DFT results

NaO6YZr2 (space group No. 38), at 3 GPa by PBE -> directional harmonic mean hole mass ⟨1/mh*⟩⁻¹ 1.730 m_e
Cs2Ge2Cl3Br3 (space group P-4m2) by PBE -> directional harmonic mean hole mass ⟨1/mh*⟩⁻¹ 0.094 m_e
cubic perovskite lead metastannate, at 6 GPa by LDA (remark: doubtful) -> directional harmonic mean hole mass ⟨1/mh*⟩⁻¹ 1.375 m_e
ordered GeZr0.5Hf0.5O3 (space group No. 123) by PBE (remark: doubtful) -> directional harmonic mean hole mass ⟨1/mh*⟩⁻¹ 1.666 m_e
SnWO5 (space group Pmn21) by PBEsol (remark: doubtful) -> directional harmonic mean hole mass ⟨1/mh*⟩⁻¹ 2.161 m_e
tungsten diselenide, two-dimensional (2D) nanosheet, -0.5% biaxial strain in its plane by WC -> directional harmonic mean hole mass ⟨1/mh*⟩⁻¹ 0.431 m_e
ClFPb (space group No. 194), +0.5% uniaxial strain along [0001] by SCAN -> directional harmonic mean hole mass ⟨1/mh*⟩⁻¹ 0.880 m_e, E(ε) − E(0) -0.054 meV/atom, axial stress under uniaxial loading (tensile positive) 0.162 GPa
ordered Mg0.8Zn0.2Se (space group No. 87) by r²SCAN (remark: doubtful) -> directional harmonic mean hole mass ⟨1/mh*⟩⁻¹ 0.666 m_e
HfMoO5 (space group Pm) by PBEsol -> directional harmonic mean hole mass ⟨1/mh*⟩⁻¹ 2.012 m_e
N2PbSi (space group No. 156), +1% biaxial strain in the (0001) plane, other dimensions held by LDA -> directional harmonic mean hole mass ⟨1/mh*⟩⁻¹ 0.460 m_e
LiInO2 (space group I41/amd), at 10 GPa by PBEsol (remark: doubtful) -> directional harmonic mean hole mass ⟨1/mh*⟩⁻¹ 0.859 m_e
scandium oxysulfide (space group No. 139) by LDA (VWN) -> directional harmonic mean hole mass ⟨1/mh*⟩⁻¹ 0.620 m_e
O7Sc2Ti2 (space group No. 227) by mBJ (remark: doubtful) -> directional harmonic mean hole mass ⟨1/mh*⟩⁻¹ 1.224 m_e
natroxalate (CNaO2) by GLLB-SC (remark: doubtful) -> directional harmonic mean hole mass ⟨1/mh*⟩⁻¹ 3.109 m_e
C2InTa (space group No. 186) by PBEsol -> directional harmonic mean hole mass ⟨1/mh*⟩⁻¹ 1.062 m_e
ordered Cd0.5Zn0.5Br2, two-dimensional (2D) nanosheet, on the lattice of CdZnCl4 by PBE (remark: doubtful) -> directional harmonic mean hole mass ⟨1/mh*⟩⁻¹ 0.719 m_e
Cd2O6SnTi (space group No. 146), +2% biaxial strain in the (0001) plane by PBEsol (remark: doubtful) -> directional harmonic mean hole mass ⟨1/mh*⟩⁻¹ 1.487 m_e, E(ε) − E(0) 8.976 meV/atom
O6Sb2W (space group No. 41), +4.5% biaxial strain in the (010) plane, other dimensions held by PBEsol (remark: doubtful) -> directional harmonic mean hole mass ⟨1/mh*⟩⁻¹ 3.567 m_e
LaNaO6Zr2 (space group No. 38) by PBE -> directional harmonic mean hole mass ⟨1/mh*⟩⁻¹ 1.459 m_e
ScInN2 (space group C2/m) by LDA -> directional harmonic mean hole mass ⟨1/mh*⟩⁻¹ 0.520 m_e
CaO7Sr2Ti2 (space group No. 107), -0.75% uniaxial strain along [001] by PBE -> directional harmonic mean hole mass ⟨1/mh*⟩⁻¹ 1.356 m_e, E(ε) − E(0) 0.529 meV/atom, axial stress under uniaxial loading (tensile positive) -1.613 GPa
2H-silver indium oxide, -2% biaxial strain in the (0001) plane by LDA -> directional harmonic mean hole mass ⟨1/mh*⟩⁻¹ 1.073 m_e, E(ε) − E(0) 7.742 meV/atom, mean in-plane stress σ∥ (positive = tensile) -4.494 GPa
GaO8P2Sc (space group No. 81) by PBE (remark: doubtful) -> directional harmonic mean hole mass ⟨1/mh*⟩⁻¹ 5.715 m_e
ordered W0.75Mo0.25O3 (space group No. 107), -0.8% uniaxial strain along [001] by r²SCAN (remark: doubtful) -> directional harmonic mean hole mass ⟨1/mh*⟩⁻¹ 1.618 m_e